Ti2NiIr2CuAl2 (space group P-4m2) / r2SCAN meta-GGA / EFG Vzz (Al): -0.16 ×10²¹ V/m² / (Vxx − Vyy)/Vzz at the Al site: 0.84 / magnitude of the Al quadrupole coupling constant: 0.559 MHz / highest-frequency Al NQR line: 0.152 MHz
tetragonal LaMn2C2 (space group I4/mmm, tetragonal) / r2SCAN meta-GGA / intensity reflection coefficient at 450 nm: 36 % / intensity reflection coefficient at 550 nm: 46 % / intensity reflection coefficient at 633 nm: 54 % / intensity reflection coefficient at 650 nm: 54 %
monoclinic BaAgMgF6 (space group C2/m, monoclinic) / r2SCAN shifted to the HSE06 gap / n(589 nm) at 47° from c: 1.51 / real part of the refractive index at 589 nm with the electric field 18° off the a axis: 1.66 / refractive index nb at 589 nm: 1.70
orthorhombic CaAu2P4 (space group Fddd, orthorhombic) / r2SCAN meta-GGA / average net Bader charge per Ca atom: 1.52 e / average net Bader charge per Au atom: -0.34 e / average net Bader charge per P atom: -0.21 e
tetragonal BaFeAsF (space group P4/nmm, tetragonal) / r2SCAN meta-GGA / volume: 20.7 Å^3/atom
trigonal PrPmO2S (space group P3m1, trigonal) / r2SCAN meta-GGA / hole effective mass mh* in the (001) plane: 1.0 m_0 / mh* (∥ c): 3.4 m_0
tetragonal MgNi2Al3 (space group P4/mmm, tetragonal) / r2SCAN meta-GGA / volume: 14.0 Å^3/atom
YMgInGa (space group Pmmm) / r2SCAN meta-GGA / lightness in the CIE L*a*b* color space: 86 / a* coordinate in CIELAB color space: -1 / color parameter b*: 2 / metric chroma C*ab: 2
monoclinic BaMn2TiSi2O10 (space group P21/m, monoclinic) / r2SCAN+U / opposite-spin valence band edge below the VBM: 0.69 eV / fully spin-polarised energy range at the bottom of the conduction band: 2.81 eV
tetragonal Nb3Ru4Zn (space group I4/mmm, tetragonal) / r2SCAN meta-GGA / lightness in the CIE L*a*b* color space: 82 / a* coordinate in CIELAB color space: -1 / color parameter b*: 1 / metric chroma C*ab: 1
hexagonal Ti4ZnAlO2 (space group P-6m2, hexagonal) / r2SCAN meta-GGA / plasma energy: 2.03 eV / rms band velocity at the Fermi level: 2.45 ×10⁵ m/s / product of resistivity and mean free path: 30.6 ×10⁻¹⁶ Ω m² / minimum plasma frequency: 1.46 eV / highest plasma frequency ωp in any direction: 2.26 eV / resistivity × MFP along the best axis: 25.0 ×10⁻¹⁶ Ω m²
tetragonal Pt9In2Sn (space group P4/mmm, tetragonal) / r2SCAN meta-GGA / stiffness coefficient c11: 298 GPa / stiffness coefficient c12: 182 GPa / stiffness coefficient c13: 182 GPa / stiffness coefficient c33: 298 GPa / stiffness coefficient c44: 81.4 GPa / stiffness coefficient c66: 81.8 GPa